Q: What does r²SCAN give for Cu on Zn's site next to interstitial Li in wurtzite ZnO (space group P63mc) (charge 0)?
A: The Zn Bader charge averaged over 2 atoms located 3.5 Å from the center of the defect is 1.25 e and the O Bader charge averaged over 2 atoms located 3.8 Å from the center of the defect is -1.27 e.

Q: What does r²SCAN give for an extra Zn atom in amorphous W50Si20N30 (relaxed from the largest voids, mean over sites) (remark: a learned potential made the glass)?
A: The Bader effective charge of Zn at its stable site, positive for electron loss is 0.44 e, the volume of the Bader basin of Zn at its resting site is 11.2 Å^3, the atomic magnetic moment of Zn at a local energy minimum is 0 μ_B and the nearest-neighbor distance of Zn in the relaxed structure is 2.15 Å.

Task: estimate the r²SCAN result for migration of the zinc interstitial in NbC (niobium carbide) (space group Fm-3m, cubic).
Answer: Q_B(Zn, TS) from Bader charge analysis 0.44 e, μ(Zn) at the transition state 0 μ_B, relaxation volume at the saddle point 19.6 Å^3, minimum Zn-C distance at the transition state 1.83 Å and minimum Zn-Nb distance at the transition state 2.21 Å

Q: What does r²SCAN give for an extra Zn atom in amorphous Ru80P20 (relaxed from the largest voids, mean over sites) (remark: a learned potential made the glass)?
A: The Q_B(Zn) at the TS of the lowest-E_a hop is 0.37 e, the volume enclosed by the zero-flux surfaces around Zn at the lowest-barrier hop's saddle point is 10.9 Å^3, the Zn magnetic moment at the saddle point of the easiest hop is 0 μ_B and the nearest-neighbour distance of Zn at the saddle point of the lowest-barrier hop is 2.38 Å.